Computed values

Task: estimate the HSE06 result for a Ni(Pt) center in tetragonal MgPt2Ga (#123) (1 out of 16).
Answer: density of states N(E) averaged over approximately EF ± 0.4 eV 0.200 states/eV per atom

Task: estimate the r2SCAN result for Be4SiGe3P2Sb2As4 (P1).
Answer: average volume per atom 20.3 Å³ per atom

Q: What does r2SCAN give for trigonal FeCo8Ni3 (#162)?
A: The formation energy per atom is -0.02 eV/atom.

Q: What does HSE12s give for a (001)-oriented film of PtNi2 (≈11 Å thick, Ni → Cu substitution at the outermost Ni sites) (remark: doubtful: the cells may be in different spin or electronic states, so their differences needn't come from the stated change)?
A: The density of states N(E) averaged over approximately EF ± 0.2 eV is 0.309 states/eV per atom, the electron spin polarization in an energy window around EF is -31.43 % and the largest on-site spin moment is 0.988 μ_B.

Q: What does PBEsol give for the (110) surface of MgPt5Zn4 (P4/mmm) (8.1 Å film)?
A: The work function is 4.64 eV.

Task: estimate the r²SCAN+rVV10 result for a Cd(Co) center in cubic Ba2CoReO6 (#225) (1 out of 4) (remark: not the ground state).
Answer: energy of substitution 0.47 eV

Task: estimate the r2SCAN result for cubic FeHfF6.
Answer: unit-cell parameter a 8.067 Å

Task: estimate the PBEsol result for tetragonal AgAuIn2Sn2 (#115).
Answer: E_mix (ref. AgInSn and AuInSn, both F-43m) 1.808 meV/atom

Q: What does PET-OMat-S (machine-learned potential) give for the (110) surface of Au4Ag3Al (P4/mmm) (4.2 Å film)?
A: The E_surf is 0.82 J/m².

Task: estimate the optB88-vdW result for rhombohedral Sr4RuO6 (#167) (remark: doubtful: it includes the strain energy of another functional's geometry).
Answer: formation energy per atom -2.79 eV/atom

Task: estimate the PBEsol result for a neutral Mg(Zn) center (next to 1 Se and 3 Te) in monoclinic ordered Mg0.25Zn0.75Se0.25Te0.75 (#8) (32-atom cell, chemical potentials of the pure elements).
Answer: E_form -0.86 eV

Task: estimate the HSE06 result for MnCo2Ge (Fm-3m).
Answer: density of states N(E) averaged over approximately EF ± 0.4 eV 0.480 states/eV per atom, electron spin polarization in an energy window around EF -30.82 % and largest on-site spin moment 3.660 μ_B
Measurements on MnCo2Ge (Fm-3m) find an ordered moment of 3.61 μB (for Mn, spin moment, neutron scattering).

Task: estimate the EV93 result for tetragonal ordered Cd0.5Hg0.5Te (1 1 0) (#122) (11.5 Å thick film).
Answer: electron affinity 3.70 eV

Task: estimate the PBEsol result for the (001) surface of CaMgIn (Pnma) (8.7 Å film).
Answer: density of states N(E) averaged over approximately EF ± 0.2 eV 0.876 states/eV per atom

Task: estimate the TPSS result for tetragonal Cs2MgCl4 (1 0 0) (#139) (10.1 Å thick film) (remark: doubtful: it includes the strain energy of another functional's geometry).
Answer: E_surf 0.14 J/m²

Q: What does r2SCAN give for monoclinic W4Mo3 (0 0 1) (#12) (15.6 Å thick film)?
A: The work function is 4.04 eV.

Q: What does r²SCAN+rVV10 give for In substituting for Al (site 3 of 3) in RuAl6 (Cmcm) (1 in 24)?
A: The density of states N(E) averaged over approximately EF ± 0.4 eV is 0.258 states/eV per atom.

Q: What does r2SCAN give for the (100) surface of Rb4GaI5 (I4) (16.9 Å film)?
A: The mean nearest-neighbour (NN) spacing is 3.415 Å, the slab thickness between the outermost nuclei is 16.30 Å and the separation of the closest pair of atoms is 2.938 Å.

Task: estimate the HSE06 result for a (0 1 0) slab of orthorhombic BaZnO2 (barium zincate) (#33) (3.7 Å thick film).
Answer: calculated minimum vertical band gap 3.383 eV

Q: What does LDA give for monoclinic TaTi2Sn2Se10 (#12) (remark: doubtful: it includes the strain energy of another functional's geometry)?
A: The formation energy per atom is -0.74 eV/atom.

Task: estimate the HSE06 result for Zn substituting for Ni in Ni4Si (I4/m) (4.17% Zn).
Answer: density of states N(E) averaged over approximately EF ± 0.4 eV 0.560 states/eV per atom

Task: estimate the r²SCAN+D3(BJ) result for orthorhombic YAlN2 (0 1 0) (#33) (10.5 Å thick film).
Answer: electron affinity 1.53 eV

Task: estimate the r²SCAN+SOC result for tetragonal Y4RuPt3 (1 1 0) (#123) (9.7 Å thick film).
Answer: work function 3.42 eV

Task: estimate the HSE06 result for a neutral B(Ga) center in tetragonal Sc2Rh5GaB2 (#127) (40-atom cell, chemical potentials of the pure elements) (remark: doubtful: it includes the strain energy of another functional's geometry).
Answer: E_form 2.65 eV

Q: What does PBEsol give for Sb substituting for Cu in Ag2CuSiS4 (I-4) (1 in 4)?
A: The energy of substitution is 0.61 eV.

Task: estimate the PET-MAD-S 1.6 (machine-learned potential) result for a Mo(Ti) center (next to 6 Al and 6 Ti) in orthorhombic TiAl (titanium aluminide) (#51) (1 out of 16).
Answer: energy of substitution 0.09 eV

Task: estimate the LDA result for a S(Se) center (site 2 of 5) in trigonal HfSn4Se10 (#164) (2.5% S substitution).
Answer: calculated largest gap near EF 0.494 eV and calculated electronic gap between occupied and empty levels 0.494 eV

Task: estimate the HSE06 result for Cu2HgSnSe4 (Amm2).
Answer: density of states N(E) averaged over approximately EF ± 0.4 eV 0.169 states/eV per atom

Q: What does r2SCAN give for orthorhombic Hf2ZrCoCu2Al3 (0 1 0) (#38) (22.3 Å thick film)?
A: The density of states N(E) averaged over approximately EF ± 0.2 eV is 0.628 states/eV per atom.

Q: What does r2SCAN give for a neutral Pt-on-Co antisite in Fe5CoPt2 (I4/mmm) (32-atom cell)?
A: The density of states N(E) averaged over approximately EF ± 0.4 eV is 0.766 states/eV per atom, the electron spin polarization in an energy window around EF is -64.67 %, the total spin magnetic moment of the cell is 66.5 μ_B and the largest on-site spin moment is 2.987 μ_B.

Q: What does HSE06 give for tetragonal YBiSe (1 0 0) (#129) (8.4 Å thick film)?
A: The electron affinity is 3.91 eV.

Task: estimate the HSE06 result for orthorhombic Mn5Ge (1 0 0) (#65) (5.6 Å thick film).
Answer: calculated Eg 0.00 eV